Computed values

## gas-phase reaction Co(acac)(cod) → Co(cod) + acac, acac: acetylacetonato, cod: 1,5-cyclooctadiene
PBE0-D3(BJ) results
remark: not checked against measurements; a ground state's spin is unsure
bond dissociation enthalpy at 298 K: 412.3 kJ/mol
ΔS_rxn at 298 K and 1 bar: 187 J/(mol K)

## the gas-phase reaction InCl2(hmds) → InCl2 + hmds, hmds: bis(trimethylsilyl)amido
r2SCAN-D4//PBE0-D3(BJ) results
remark: not checked against measurements
bond dissociation enthalpy at 298 K: 295.8 kJ/mol

## gas-phase reaction TiCl3(OSiH3) → TiCl3 + OSiH3
PBE0-D3(BJ) results
remark: not checked against measurements
bond dissociation enthalpy at 298 K: 439.2 kJ/mol
ΔS_rxn at 298 K and 1 bar: 169 J/(mol K)

## gas-phase reaction RuBr4 → RuBr3 + Br
CCSD(T)//PBE0-D3(BJ) results
remark: not checked against measurements; the program warned about an electronic state
bond dissociation enthalpy at 298 K: 212.9 kJ/mol

## gas-phase reaction Zr(NMe2)3(OAc) → Zr(NMe2)3 + OAc
ωB97M-V//PBE0-D3(BJ) results
remark: not checked against measurements; the functionals disagree widely
bond dissociation enthalpy at 298 K: 556.6 kJ/mol
free energy change ΔG for the reaction at 298 K, 1 bar: 502 kJ/mol
free energy change ΔG for the reaction at 500 K, 1 bar: 462 kJ/mol
free energy change ΔG for the reaction at 700 K, 1 bar: 423 kJ/mol

## gas-phase reaction HfMe2 → HfMe + Me
ωB97M(2)//PBE0-D3(BJ) results
remark: not checked against measurements; spin-orbit coupling is treated only roughly
bond dissociation enthalpy at 298 K: 304.9 kJ/mol

## gas-phase reaction ZrF4(thf) → ZrF4 + THF, thf: tetrahydrofuran
PBE0-D3(BJ) results
remark: not checked against measurements
bond dissociation enthalpy at 298 K: 85.1 kJ/mol
ΔS_rxn at 298 K and 1 bar: 141 J/(mol K)

## gas-phase reaction PbEt → Pb + Et
ωB97M-V//PBE0-D3(BJ) in PySCF results
remark: spin-orbit coupling is treated only roughly
bond dissociation enthalpy at 298 K: 121.1 kJ/mol

## gas-phase reaction In(mmp)3 → In(mmp)2 + mmp, mmp: 1-methoxy-2-methyl-2-propoxo
ωB97M(2)//PBE0-D3(BJ) results
remark: not checked against measurements
bond dissociation enthalpy at 298 K: 372.4 kJ/mol

## gas-phase reaction PbMe → Pb + Me
ωB97M-V//PBE0-D3(BJ) results
remark: spin-orbit coupling is treated only roughly
bond dissociation enthalpy at 298 K: 145.1 kJ/mol
free energy change ΔG for the reaction at 298 K, 1 bar: 116 kJ/mol
free energy change ΔG for the reaction at 500 K, 1 bar: 96 kJ/mol
free energy change ΔG for the reaction at 700 K, 1 bar: 76 kJ/mol

## the gas-phase reaction WI6 → WI5 + I
PBE0-D3(BJ) results
bond dissociation enthalpy at 298 K: 62.4 kJ/mol
ΔS_rxn at 298 K and 1 bar: 157 J/(mol K)

## gas-phase reaction SbF → Sb + F
PBE0-D3(BJ) results
bond dissociation enthalpy at 298 K: 397.4 kJ/mol
ΔS_rxn at 298 K and 1 bar: 99 J/(mol K)

## the gas-phase reaction InH2Me → InH2 + Me
ωB97M(2)//PBE0-D3(BJ) results
remark: not checked against measurements
bond dissociation enthalpy at 298 K: 273.7 kJ/mol

## gas-phase reaction Sr(OiPr)2 → Sr(OiPr) + OiPr
ωB97M(2)//PBE0-D3(BJ) results
remark: not checked against measurements
bond dissociation enthalpy at 298 K: 379.1 kJ/mol

## the gas-phase reaction ScCl2 → ScCl + Cl
ωB97M(2)//PBE0-D3(BJ) results
remark: not checked against measurements; a ground state's spin is unsure
bond dissociation enthalpy at 298 K: 493.0 kJ/mol

## the gas-phase reaction SbMe2(NiPr2) → SbMe2 + NiPr2
r2SCAN-D4//PBE0-D3(BJ) results
remark: not checked against measurements
bond dissociation enthalpy at 298 K: 188.2 kJ/mol

## gas-phase reaction SiMe2(OMe)2 → SiMe(OMe)2 + Me
ωB97M-V//PBE0-D3(BJ) results
bond dissociation enthalpy at 298 K: 409.5 kJ/mol
free energy change ΔG for the reaction at 298 K, 1 bar: 359 kJ/mol
free energy change ΔG for the reaction at 500 K, 1 bar: 325 kJ/mol
free energy change ΔG for the reaction at 700 K, 1 bar: 292 kJ/mol

## gas-phase reaction SnH3Ph → SnH3 + Ph
CCSD(T)//PBE0-D3(BJ) results
remark: not checked against measurements
bond dissociation enthalpy at 298 K: 326.3 kJ/mol

## gas-phase reaction GeCpCl3 → GeCl3 + Cp
r2SCAN-D4//PBE0-D3(BJ) results
remark: not checked against measurements
bond dissociation enthalpy at 298 K: 227.7 kJ/mol

## gas-phase reaction BiF2 → BiF + F
ωB97M-V//PBE0-D3(BJ) results
remark: not checked against measurements; spin-orbit coupling is treated only roughly
bond dissociation enthalpy at 298 K: 363.9 kJ/mol
free energy change ΔG for the reaction at 298 K, 1 bar: 332 kJ/mol
free energy change ΔG for the reaction at 500 K, 1 bar: 311 kJ/mol
free energy change ΔG for the reaction at 700 K, 1 bar: 289 kJ/mol

## gas-phase reaction Ti(OMe)4(thf) → Ti(OMe)4 + THF, thf: tetrahydrofuran
ωB97M-V//PBE0-D3(BJ) results
remark: not checked against measurements
bond dissociation enthalpy at 298 K: 45.0 kJ/mol
free energy change ΔG for the reaction at 298 K, 1 bar: -11 kJ/mol
free energy change ΔG for the reaction at 500 K, 1 bar: -48 kJ/mol
free energy change ΔG for the reaction at 700 K, 1 bar: -83 kJ/mol

## gas-phase reaction SiF3(NEtMe) → SiF3 + NEtMe
PBE0-D3(BJ) results
remark: not checked against measurements
bond dissociation enthalpy at 298 K: 418.5 kJ/mol
ΔS_rxn at 298 K and 1 bar: 186 J/(mol K)

## gas-phase reaction GeMe4 → GeMe3 + Me
r2SCAN-D4//PBE0-D3(BJ) results
bond dissociation enthalpy at 298 K: 312.0 kJ/mol

## gas-phase reaction VI → V + I
ωB97M(2)//PBE0-D3(BJ) results
remark: a ground state's spin is unsure
bond dissociation enthalpy at 298 K: 286.2 kJ/mol

## gas-phase reaction Ti(CH2tBu)(NMe2)3 → Ti(NMe2)3 + CH2tBu
CCSD(T)//PBE0-D3(BJ) results
bond dissociation enthalpy at 298 K: 274.2 kJ/mol

## gas-phase reaction ZnI → Zn + I
CCSD(T)//PBE0-D3(BJ) results
bond dissociation enthalpy at 298 K: 98.0 kJ/mol

## the gas-phase reaction BiCl2I → BiCl2 + I
ωB97M(2)//PBE0-D3(BJ) results
remark: not checked against measurements
bond dissociation enthalpy at 298 K: 192.1 kJ/mol

## the gas-phase reaction InMe2(NMe2) → InMe(NMe2) + Me
CCSD(T)//PBE0-D3(BJ) results
remark: not checked against measurements
bond dissociation enthalpy at 298 K: 268.3 kJ/mol

## gas-phase reaction SnMe3(OCH2CF3) → SnMe3 + OCH2CF3
ωB97M(2)//PBE0-D3(BJ) results
remark: not checked against measurements
bond dissociation enthalpy at 298 K: 372.8 kJ/mol

## gas-phase reaction GeMe3Et → GeMe3 + Et
PBE0-D3(BJ) results
bond dissociation enthalpy at 298 K: 308.8 kJ/mol
ΔS_rxn at 298 K and 1 bar: 186 J/(mol K)

## the gas-phase reaction GaCl2(Me-amd) → GaCl2 + Me-amd, Me-amd: N,N'-dimethylacetamidinato
ωB97M(2)//PBE0-D3(BJ) results
remark: not checked against measurements
bond dissociation enthalpy at 298 K: 412.4 kJ/mol

## the gas-phase reaction Ti(MeCp)(OH)3 → Ti(MeCp)(OH)2 + OH
ωB97M(2)//PBE0-D3(BJ) results
remark: not checked against measurements
bond dissociation enthalpy at 298 K: 401.1 kJ/mol